Simulation summary

With PET-OMat-S (machine-learned potential), we obtain for a neutral N-on-C antisite in Ti3CN2 (space group P-3m1) (24-atom cell, from the pure elements) a formation energy of -1.72 eV.
Calculations on the point defect V_P^0 (next to 3 Al and 1 In) in monoclinic InAl4P3As2 (space group Cm, no. 8) (30-atom cell, chemical potentials of the pure elements) with MACE-MPA-0 (machine-learned potential) yield a formation energy of 2.97 eV.
With PET-OMAD-S (machine-learned potential), we obtain for the point defect Si_Ge^0 (site 4 of 4) in triclinic ordered Sn0.25Si0.25Ge0.5 (space group P1, no. 1) (32-atom cell, chemical potentials of the pure elements) a formation energy of 0.09 eV.
With LDA, we obtain for the point defect S_W^0 (site 2 of 4) in trigonal ordered WS0.25Se1.75 (space group P3m1, no. 156) (36-atom cell, chemical potentials of the pure elements) (remark: doubtful: it includes the strain energy of another functional's geometry) a formation energy of 4.50 eV.
With PET-MAD-S 1.6 (machine-learned potential), we obtain for the point defect V_Ta^0 (site 3 of 3) in monoclinic TiTa3Nb2C3 (space group Cm, no. 8) (27-atom cell, chemical potentials of the pure elements) a formation energy of 4.64 eV.
With PBEsol, we obtain for the point defect V_Zn^0 in BCT-zinc oxide (in the zinc-rich limit, using a cell of 32 atoms) (remark: doubtful: it includes the strain energy of another functional's geometry) a formation energy of 5.25 eV.
Calculations on the point defect V_Si^0 in tetragonal ordered Sn0.5Ge0.25Si0.25 (space group P-4m2, no. 115) (32-atom cell, chemical potentials of the pure elements) with r2SCAN yield a formation energy of 1.47 eV.
With PET-MAD-S 1.6 (machine-learned potential), we obtain for the point defect V_Se^0 (site 2 of 4) in orthorhombic ordered W0.75Mo0.25Se2 (space group Pmm2, no. 25) (24-atom cell, chemical potentials of the pure elements) (remark: doubtful: it includes the strain energy of another functional's geometry) a formation energy of 3.29 eV.
Calculations on the point defect V_Bi^0 in rhombohedral GeBiSbSe4 (space group R3m, no. 160) (28-atom cell, chemical potentials of the pure elements) with PET-MAD-S 1.6 (machine-learned potential) (remark: doubtful: it includes the strain energy of another functional's geometry) yield a formation energy of 1.43 eV.
With r2SCAN, we obtain for a neutral Ti vacancy in HfTi2C3 (space group P-3m1) (24-atom cell, from the pure elements) a formation energy of 9.57 eV.
Calculations on a neutral Zr vacancy in ZrTe5 (space group Cmcm) (36-atom cell, Te-rich) with rev-vdW-DF2 (remark: doubtful) yield a formation energy of 1.53 eV.
With PET-OMat-S (machine-learned potential), we obtain for the point defect V_N^0 (next to 3 Si) in tetragonal ordered Ge0.5Si2.5N4 (space group I-4, no. 82) (28-atom cell, chemical potentials of the pure elements) a formation energy of 4.56 eV.
With PET-OMat-S (machine-learned potential), we obtain for a neutral V vacancy in MoVS2Se2 (space group P-6m2) (24-atom cell, from the pure elements) (remark: doubtful: it includes the strain energy of another functional's geometry) a formation energy of 5.26 eV.
With PBE, we obtain for a neutral Ta vacancy in Ta2NbC3 (space group Immm) (30-atom cell, from the pure elements) a formation energy of 3.86 eV.
Calculations on the point defect In_As^0 (next to 2 Al and 2 Ga) in orthorhombic In2GaAlAs4 (space group Pmm2, no. 25) (32-atom cell, chemical potentials of the pure elements) with PBE (remark: doubtful: it includes the strain energy of another functional's geometry) yield a formation energy of 2.89 eV.
Calculations on the point defect O_i^0 in rhombohedral bismuth (32-atom cell, chemical potentials of the pure elements) with PBE yield a formation energy of -0.66 eV.
With MACE-MPA-0 (machine-learned potential), we obtain for the point defect V_Sb^0 (site 1 of 3) in trigonal ordered GaSb0.5As0.5 (space group P3m1, no. 156) (36-atom cell, chemical potentials of the pure elements) a formation energy of 2.13 eV.
With PBEsol, we obtain for the point defect Ga_Cu^0 in tetragonal LaCuGa3 (space group I4mm, no. 107) (25-atom cell, chemical potentials of the pure elements) a formation energy of 0.01 eV.
Calculations on the point defect Bi_i^0 in rhombohedral CaAg4Bi2 (space group R-3m, no. 166) (28-atom cell, chemical potentials of the pure elements) with PBE yield a formation energy of 1.49 eV.
With PET-OMat-S (machine-learned potential), we obtain for a neutral Au-on-Pb antisite in MgYAuPb (space group I-4m2) (under -1% of biaxial strain in the (001) plane, 32-atom cell, from the pure elements) a formation energy of -1.16 eV.
With r2SCAN, we obtain for the point defect V_Mg^0 (site 3 of 3) in orthorhombic ordered Mg0.75Zn0.25F2 (space group Pmmm, no. 47) (36-atom cell, chemical potentials of the pure elements) (remark: doubtful: it includes the strain energy of another functional's geometry) a formation energy of 13.09 eV.
Calculations on the point defect V_S^0 in a sheet of SnS2 (tin disulfide) (in the tin-rich limit, using a cell of 36 atoms) with r2SCAN (remark: doubtful: it includes the strain energy of another functional's geometry) yield a formation energy of 1.30 eV.
With r2SCAN, we obtain for the point defect Li_i^0 in pyrite-type ruthenium ditelluride (in the tellurium-rich limit, using a cell of 24 atoms) a formation energy of 0.83 eV.
With PBEsol, we obtain for a neutral V vacancy in TiVO4 (space group P1) (36-atom cell, from the pure elements) a formation energy of 5.01 eV.
With PET-OMAD-S (machine-learned potential), we obtain for the point defect V_Te^0 (site 5 of 5) in triclinic Bi2Sb2STe5 (space group P1, no. 1) (30-atom cell, chemical potentials of the pure elements) a formation energy of 1.16 eV.
Calculations on a neutral C vacancy (next to 6 Hf) in Hf3MoC4 (space group R-3m) (32-atom cell, from the pure elements) with MACE-MPA-0 (machine-learned potential) yield a formation energy of 1.37 eV.
Calculations on the point defect Se_Sn^0 in trigonal SnGeSSe3 (space group P3m1, no. 156) (24-atom cell, chemical potentials of the pure elements) with PET-MAD-S 1.6+D3(BJ) (machine-learned potential) yield a formation energy of 1.68 eV.
With r2SCAN, we obtain for a neutral O interstitial in HfZrTa2O8 (space group Pm) (24-atom cell, from the pure elements) a formation energy of -2.94 eV.
With PBE+D3(BJ), we obtain for the point defect S_Mo^0 (next to 3 S and 3 Se) in trigonal ordered MoS0.5Se1.5 (space group P-3m1, no. 164) (36-atom cell, chemical potentials of the pure elements) a formation energy of 5.48 eV.
Calculations on the point defect V_Sn^0 (site 3 of 4) in orthorhombic Sn4Si3GeO16 (space group Imm2, no. 44) (24-atom cell, chemical potentials of the pure elements) with r2SCAN (remark: doubtful: it includes the strain energy of another functional's geometry) yield a formation energy of 11.73 eV.
Calculations on the point defect Se_P^0 in a sheet of MnP2GeSe6 (30-atom cell, chemical potentials of the pure elements) with SevenNet-0 (machine-learned potential) yield a formation energy of 0.57 eV.
Calculations on a neutral N vacancy (next to 2 Al, 3 In and 1 Sc) in Sc2In3AlN6 (space group Pm) (24-atom cell, from the pure elements) with WC (remark: doubtful: it includes the strain energy of another functional's geometry) yield a formation energy of 2.86 eV.